First-principles data

* YAuS2 (space group R-3m), S vacancy: DD-RSH-CAM (+2/0) level relative to the valence band maximum 1.03 eV, (+2/0) level's depth below the conduction band minimum 2.35 eV
* orthorhombic Sc<sub>2</sub>TeSe<sub>2</sub> (space group Immm, no. 71), substitutional N on the Se site (N<sub>Se</sub>): HSE06 (0/-1) level relative to the valence band maximum 0.00 eV, (0/-1) level's depth below the conduction band minimum 1.34 eV
* YPS4 (space group I41/acd), Cr on Y's site, site 8a at 0 0.25 0.38: r²SCAN with HSE06 band edges (remark: further charges may be stable) (+2/+1) level relative to the valence band maximum 0.15 eV, (+2/+1) level's depth below the conduction band minimum 3.06 eV, (+1/0) level relative to the valence band maximum 0.22 eV, (+1/0) level's depth below the conduction band minimum 2.99 eV, (0/-1) level relative to the valence band maximum 1.72 eV, (0/-1) level's depth below the conduction band minimum 1.48 eV
* breyite (calcium metasilicate) (space group P-1, no. 2), missing Si atom (v<sub>Si</sub>), atomic position 2i: 0.27, 0.77, 0.98: r²SCAN with HSE06 band edges (remark: further charges may be stable) (+2/+1) level relative to the valence band maximum 1.06 eV, (+2/+1) level's depth below the conduction band minimum 5.54 eV, (+1/0) level relative to the valence band maximum 1.40 eV, (+1/0) level's depth below the conduction band minimum 5.19 eV, (0/-1) level relative to the valence band maximum 2.51 eV, (0/-1) level's depth below the conduction band minimum 4.08 eV
* CaAl2O4 (space group P21/c), Cl on O's site, site 4e at 0.49 0.66 0.56: HSE06 (+1/-1) level relative to the valence band maximum 5.34 eV, (+1/-1) level's depth below the conduction band minimum 0.92 eV
* LaV2O6(IO3) (space group Pbcm), Ni on V's site, site 4c at 0.47 0.25 0: r²SCAN with HSE06 band edges (0/-1) level relative to the valence band maximum 1.87 eV, (0/-1) level's depth below the conduction band minimum 2.08 eV, (-1/-2) level relative to the valence band maximum 1.90 eV, (-1/-2) level's depth below the conduction band minimum 2.05 eV, (-2/-3) level relative to the valence band maximum 3.06 eV, (-2/-3) level's depth below the conduction band minimum 0.90 eV
* Zn4Se3S (space group P-43m), Se on Zn's site: HSE06 (remark: further charges may be stable) (+2/+1) level relative to the valence band maximum 0.24 eV, (+2/+1) level's depth below the conduction band minimum 2.34 eV, (+1/0) level relative to the valence band maximum 0.55 eV, (+1/0) level's depth below the conduction band minimum 2.04 eV, (0/-2) level relative to the valence band maximum 1.98 eV, (0/-2) level's depth below the conduction band minimum 0.60 eV
* 2H-aluminum nitride, Zn–vacancy complex (Zn<sub>Al</sub>–v<sub>N</sub>): HSE06 (-1/-2) level relative to the valence band maximum 5.45 eV, (-1/-2) level's depth below the conduction band minimum 0.15 eV
* tetragonal CuInGeSe<sub>4</sub> (space group I-4, no. 82), substitutional Mg on the Cu site (Mg<sub>Cu</sub>): HSE06 (remark: further charges may be stable) (+1/-1) level relative to the valence band maximum 1.62 eV, (+1/-1) level's depth below the conduction band minimum 0.12 eV
* monoclinic SrGaTaO<sub>5</sub> (space group C2/c, no. 15), Ga-on-Sr antisite (Ga<sub>Sr</sub>): r²SCAN with HSE06 band edges (+1/-1) level relative to the valence band maximum 3.37 eV, (+1/-1) level's depth below the conduction band minimum 1.85 eV
* monoclinic Sr<sub>3</sub>Al<sub>2</sub>P<sub>4</sub> (space group C2/c, no. 15), substitutional O on the P site (O<sub>P</sub>), 8f lattice site located at 0.16, 0.08, 0.58: HSE06 (remark: further charges may be stable) (+1/-1) level relative to the valence band maximum 1.74 eV, (+1/-1) level's depth below the conduction band minimum 0.24 eV
* MoSeS (space group P-3m1), N on S's site: r²SCAN+rVV10 with HSE06 band edges (0/-1) level relative to the valence band maximum 0.29 eV, (0/-1) level's depth below the conduction band minimum 1.01 eV
* rhombohedral MgAl<sub>2</sub>TiO<sub>6</sub> (space group R3, no. 146), Mg-on-Al antisite (Mg<sub>Al</sub>), crystallographic site 3a located at 0, 0, 0.71: r²SCAN with HSE06 band edges (remark: further charges may be stable) (0/-1) level relative to the valence band maximum 1.25 eV, (0/-1) level's depth below the conduction band minimum 3.99 eV
* Y2S3 (space group Pnma), P on S's site, site 4c at 0.12 0.25 0.94: DD-RSH-CAM (+3/+1) level relative to the valence band maximum 0.70 eV, (+3/+1) level's depth below the conduction band minimum 0.96 eV, (+1/-1) level relative to the valence band maximum 1.40 eV, (+1/-1) level's depth below the conduction band minimum 0.26 eV
* hexagonal La<sub>3</sub>AgSiS<sub>7</sub> (space group P6<sub>3</sub>, no. 173), substitutional Co on the La site (Co<sub>La</sub>): HSE06 (+2/+1) level relative to the valence band maximum 0.21 eV, (+2/+1) level's depth below the conduction band minimum 2.58 eV, (+1/-1) level relative to the valence band maximum 0.26 eV, (+1/-1) level's depth below the conduction band minimum 2.54 eV, (-1/-2) level relative to the valence band maximum 2.28 eV, (-1/-2) level's depth below the conduction band minimum 0.52 eV
* rhombohedral aluminium carbide, substitutional N on the C site (N<sub>C</sub>), crystallographic site 6c, frac. coords. [0, 0, 0.22]: HSE06 (remark: further charges may be stable) (+1/0) level relative to the valence band maximum 2.14 eV, (+1/0) level's depth below the conduction band minimum 0.02 eV